Computed values

GGA-PBEsol gives CoPd7 (Fm-3m, no. 225) (on the lattice of CoFe7) a net magnetic moment of 0.34 μB/atom. r2SCAN meta-GGA predicts that SrNiPb2 (Cmcm, no. 63) (at 3 GPa) has a longest distance from Sr to its first shell of neighbours of 3.837 Å and a change in volume of -4.945 %. r2SCAN+rVV10 gives Hf5PbSe8 (C2/m) (+2% biaxial strain in the (100) plane) a computed band gap of 0.00 eV. r2SCAN meta-GGA predicts that RaAs2O6 (P-31m, no. 162) has a volume of 14.1 Å³/atom. GGA-PBEsol gives Li2RuO3 (C2/c) (C2 order with 56% unlike pairs) a density of states within about 0.4 eV of the Fermi level of 0.484 states/eV per atom, a spin polarisation near the Fermi level of 13.27 % and a largest spin moment on one atom of 0.783 μB. ωB97X predicts that BaTiAs2O8 (P-3, no. 147) (+3% biaxial strain in the (0001) plane) has a computed band gap of 9.57 eV. rev-vdW-DF2 gives 2H-tantalum(IV) selenide (-1.2% uniaxial strain along [1-100]) a density of states within about 0.2 eV of the Fermi level of 0.813 states/eV per atom. WC predicts that MoGa (I41/amd) (remark: doubtful: it includes the strain energy of another functional's geometry) has a formation energy of 0.12 eV/atom.